Computed values

r2SCAN run on La2YO3 (P-3m1) finished: ε2^inter(0.5 eV) = 64, ε2^inter(0.75 eV) = 51, ε2^inter(1 eV) = 23, ε2^inter(1.25 eV) = 14, ε2^inter(1.5 eV) = 8.7, ε2^inter(2 eV) = 4.4
r2SCAN run on LiAc2InS5 (Cmc21) finished: absolute value of the nuclear quadrupole coupling constant of indium = 51.9 MHz, highest ν_NQR(In) = 8.49 MHz
r2SCAN+rVV10 run on Pb2GeBr6 (P-31m) finished: formation energy = -0.85 eV per atom
r2SCAN with spin–orbit coupling run on LiMgInF6 (P42nm) finished: valence-band spin splitting Δv = 0.00 meV, spin-orbit-induced spin splitting in the conduction band = 0.00 meV
r2SCAN run on Mg2Ag3Ga8 (C2/m) finished: ε2^inter(3 eV) = 13, ε2^inter(5 eV) = 3.1
r2SCAN run on YRuIn5 (P4/mmm) finished: real relative permittivity (n² − k²) at 633 nm = 4.9, imaginary part of the relative permittivity at 633 nm = 20
r2SCAN run on Sc2Zr3Si4 (P21/c) finished: lightness in the CIE L*a*b* color space = 73, a* value = 1, b* (CIELAB color) = 2, C* value in CIELAB color space = 2
r2SCAN run on CaTa3S6 (P63/mcm) finished: lightness in the CIE L*a*b* color space = 63, a* value = 2, b* (CIELAB color) = -8, C* value in CIELAB color space = 8
r2SCAN run on Li2CuSiS4 (Pmn21) finished: formation energy = -0.92 eV per atom
r2SCAN run on NbFe2 (Fd-3m) finished: bare Drude plasma energy = 4.18 eV, lowest plasmon excitation energy = 9.74 eV, LSPR quality factor −ε′/ε″ (λ = 633 nm) = 0.01, opaque-surface solar absorptance α_sol = 39 %, visible transmittance T_vis at a film thickness of 10 nm = 16 %, average interband contribution to Im(ε) in the 800–2500 nm range = 43
r2SCAN run on Hf2TiNi3PdAs4 (Pm) finished: Drude plasma frequency = 0.86 eV, square root of the mean-square Fermi velocity = 1.96 ×10⁵ m/s, electrical resistivity times electron MFP = 138 ×10⁻¹⁶ Ω m², lowest Drude plasma frequency = 0.55 eV, maximum plasma frequency = 1.11 eV, resistivity–mean free path product along the best axis = 80.7 ×10⁻¹⁶ Ω m²
r2SCAN run on Ti3Fe8Al (R3m) finished: average QTAIM atomic volume of Ti = 10.8 Å3, average QTAIM atomic volume of Fe = 14.2 Å3, average QTAIM atomic volume of Al = 11.2 Å3